Computed values

electron-attachment-induced fragmentation of vapor-phase CrO2F2 into CrO2F⁻ and neutral F by PBE0-D3(BJ)//ωB97X-D3(BJ) (remark: not checked against measurements; the double hybrid and the other functionals disagree) => thermodynamic threshold energy at 0 K 0.92 eV
gas-phase dissociative electron attachment e⁻ + IrCp(CO)(py) → Ir(CO)(py)⁻ + Cp, py: pyridine by r2SCAN-D4//ωB97X-D3(BJ) (remark: not checked against measurements; a ground state's spin is unsure) => thermodynamic threshold energy at 0 K 1.83 eV
capture of a free electron by vapor-phase Ru(CO)3(NH3) with dissociation to Ru(CO)3⁻ + NH3 by B2GP-PLYP-D3(BJ)//ωB97X-D3(BJ) (remark: not checked against measurements) => thermodynamic threshold energy at 0 K -0.42 eV
gas-phase electron-impact dissociative ionization e + LuCl3 → LuCl2⁺ + Cl + 2e by ωB97M-V//ωB97X-D3(BJ) (remark: not checked against measurements) => thermodynamic threshold energy at 0 K 12.18 eV
the gas-phase ion-pair formation e⁻ + SiMe2(iPr) → SiMe(iPr)⁺ + CH3⁻ + e⁻ by B2GP-PLYP-D3(BJ)//ωB97X-D3(BJ) (remark: not checked against measurements) => thermodynamic threshold energy at 0 K 10.19 eV
gas-phase dissociative electron attachment e⁻ + MeNHNH2 → CH3NHNH⁻ + H, parent molecule: methylhydrazine by ωB97M-V//ωB97X-D3(BJ) (remark: not checked against measurements) => thermodynamic threshold energy at 0 K 3.56 eV
the gas-phase ion-pair formation e⁻ + MnH(CO)5 → MnH(CO)4⁻ + CO⁺ + e⁻ by PBE0-D3(BJ)//ωB97X-D3(BJ) (remark: not checked against measurements) => thermodynamic threshold energy at 0 K 13.61 eV
non-resonant production of the Au⁺/H⁻ ion pair by electron impact on gaseous AuH by r2SCAN-D4//ωB97X-D3(BJ) (remark: not checked against measurements) => thermodynamic threshold energy at 0 K 12.14 eV